Computed values

Al2GaO6Sc (space group #146), +3.6% biaxial strain in the (10-10) plane by CHGNet 0.3.0 (machine-learned potential) -> elastic strain energy 20.28 meV/atom, direction-averaged in-plane stress σ_ip (positive for tension) 8.409 GPa
ordered Cd0.5Zn0.5O (space group #156), +2.4% biaxial strain in the (0001) plane, other dimensions held by PET-OMAD-S (machine-learned potential) -> elastic strain energy 11.43 meV/atom, direction-averaged in-plane stress σ_ip (positive for tension) 5.200 GPa
K3Nb2O9Ta (space group #8), +2% biaxial strain in the (001) plane by PBEsol -> elastic strain energy 5.110 meV/atom, direction-averaged in-plane stress σ_ip (positive for tension) 3.436 GPa
HfZrTi2O8 (space group Pm), +1.5% shear strain between [100] and [010] by PBE -> elastic strain energy 0.257 meV/atom, shear component of the stress tensor 0.289 GPa
PbSrTi2O6 (space group P4mm), +1.5% uniaxial strain along [110] by PET-OMat-S (machine-learned potential) -> elastic strain energy 1.599 meV/atom, uniaxial tensile stress (negative in compression) 2.897 GPa
MgO3Zn2 (space group #8), +1.6% biaxial strain in the (001) plane, other dimensions held by LDA (remark: doubtful) -> elastic strain energy 5.721 meV/atom
NbO5Ta (space group #25), -1% biaxial strain in the (001) plane by SevenNet-l3i5+D3(BJ) (machine-learned potential) -> elastic strain energy 2.471 meV/atom, direction-averaged in-plane stress σ_ip (positive for tension) -3.106 GPa
ordered Ge0.875Si0.125 (space group #38), +4.5% shear strain between [001] and [100] by r2SCAN -> elastic strain energy 9.781 meV/atom, shear component of the stress tensor 3.074 GPa
O4SiTi (space group #109), +1.5% biaxial strain in the (100) plane, other dimensions held by rigid-ion Morse (force field) -> elastic strain energy 8.417 meV/atom, direction-averaged in-plane stress σ_ip (positive for tension) 9.186 GPa
Cu6Al5 (space group C2/c), +2% biaxial strain in the (001) plane by PET-OMAD-S (machine-learned potential) -> elastic strain energy 3.927 meV/atom, direction-averaged in-plane stress σ_ip (positive for tension) 2.067 GPa
HgSeTeZn (space group #160), +1.2% biaxial strain in the (0001) plane by PBE -> elastic strain energy 2.159 meV/atom, direction-averaged in-plane stress σ_ip (positive for tension) 0.949 GPa
ordered CdSe0.5Te0.5 (space group #8), +2% biaxial strain in the (001) plane by bond-order (force field) -> elastic strain energy 5.958 meV/atom, direction-averaged in-plane stress σ_ip (positive for tension) 1.532 GPa